First-principles data

| Crystal | Symmetry | System | Functional | Remark | Result |
|---|---|---|---|---|---|
| bare GaAs(110) | - | Zr atom (bonded to 3 N and 5 C, and to As of the surface) of intact adsorbed ZrCp(NMe2)3, coverage 0.74 per nm² | PBEsol ΔSCF on r²SCAN+rVV10 geometries | not checked against measurements; less sure for a transition metal in a compound | core-level Zr 3d5/2 binding-energy shift (relative to Zr bonded to 3 N and 5 C in gaseous ZrCp(NMe2)3) 0.38 eV |
| gaseous SnCl2Br2 | - | name: dibromodichlorotin | binary-encounter-Bethe (BEB) theory on G0W0 levels//ωB97X-D3(BJ) | not checked against measurements | electron-impact ionization rate coefficient (Maxwellian electrons, kT = 2 eV) 3.7e-16 m³/s; electron-impact ionization rate coefficient (Maxwellian electrons, kT = 3 eV) 3.6e-15 m³/s; electron-impact ionization rate coefficient (Maxwellian electrons, kT = 5 eV) 2.6e-14 m³/s; electron-impact ionization rate coefficient (Maxwellian electrons, kT = 10 eV) 1.4e-13 m³/s |
| HfO₂ (hafnium oxide) | Pca2₁ | W atom occupying a Hf lattice site, charge -3, spin 1/2, about C1 symmetry, nucleus: Hf with 7 O at 2.06 to 2.20 Å, 3.48 Å from the atom with the most spin | PBEsol on HSE06 geometries | hardly checked against measurements for such a metal; the electron may be partly the host's own; the isotropic part lacks core polarization | isotropic ¹⁷⁷Hf hyperfine coupling a 14.2 MHz; axial ¹⁷⁷Hf hyperfine coupling b (A∥ = a + 2b) 0.42 MHz |
| Ir(MeCp)(cod) adsorbed on Ir(111) precovered with 5.0 O per nm² | - | 1.61 nm² cell, cod: 1,5-cyclooctadiene | rev-vdW-DF2 | - | net Bader charge on the adsorbate 0.50 e; work function change on adsorption -1.67 eV; highest harmonic wavenumber of the adsorbate 3135 cm-1 |
| ordered Hf₀.₅Zr₀.₅O₂ | Pc | complex of a W atom occupying a Hf lattice site and an O vacancy, chemically ordered alloy, most stable configuration at every charge state | HSE06 | the spin is unsure; not checked against measurements | relaxation volume (charge +2, Fermi level at the valence band top) -5.1 Å³; relaxation volume (charge +2, Fermi level at the conduction band bottom) -1.6 Å³; slope of the formation energy with tensile biaxial strain in the (001) plane (charge +2, Fermi level at the valence band top) 36 meV/%; slope of the formation energy with tensile strain under uniaxial stress along [100] (charge +2, Fermi level at the valence band top) -38 meV/% |
| diamond-cubic Ge | Fd-3m | Ga on Ge's site next to a vacancy of Ge, at the measured lattice, charge -3, atom: Ge with 4 Ge at 2.49 to 3.20 Å, 2.0 Å from the defect | r²SCAN ΔSCF | such values missed their lab check; one k-point can split like atoms by about 0.3 eV | core-level Ge 2p binding-energy shift (relative to the perfect crystal) -1.20 eV; initial-state part of the Ge 2p shift (relative to the perfect crystal) -1.18 eV; final-state (screening) part of the Ge 2p shift (relative to the perfect crystal) -0.02 eV |
| amorphous InGaZnO_x (In/Ga/Zn molar ratio 10/1/1) | - | O atom (bonded to 3 In and 1 Zn; 3.64 Å from the defect) at an O vacancy (charge +2; the missing O was bonded to 3 In; nearest metals In at 1.8 Å, In at 2.4 Å, In at 2.5 Å, In at 3.2 Å and In at 3.3 Å) | LAK on r²SCAN geometries | such values missed their lab check; a learned potential made the glass | quadrupole coupling C_Q of ¹⁷O 3.09 MHz |
| F-43m CdTe host with sodium incorporated at 6.25% of the cadmium lattice positions (9.0×10²⁰ cm⁻³) | - | neutral dopants in a periodic supercell, lattice constants fixed at the undoped r2SCAN+rVV10 values, without SOC | TASK on r²SCAN geometries | the same calculation in HSE06 missed its lab check | calculated change in the band gap on doping (between the host-like band edges) 0.147 eV |